According to r2SCAN, a pair made of a F interstitial and N on the O site in α-quartz SiO$_{2}$ in #154 (charge -1, C1 symmetry) has an average N–Si bond length over 2 bonds to the defect N of 1.713 Å, a d(F–Si) at the defect of 1.729 Å and a total spin moment m$_{spin}$ of 1 Bohr magnetons.

At the r2SCAN level, C on Si's site next to interstitial N in diamond cubic Si in Fd-3m (charge -1, Cs symmetry) shows a mean bond length d_N–Si from the defect N to its 2 nearest Si atoms (64-atom host supercell, 1×1×1 k-mesh) of 1.632 Å, a mean bond length d_C–Si from the defect C to its 4 nearest Si atoms (64-atom host supercell, 1×1×1 k-mesh) of 1.992 Å and a total spin moment m$_{spin}$ of 0 Bohr magnetons.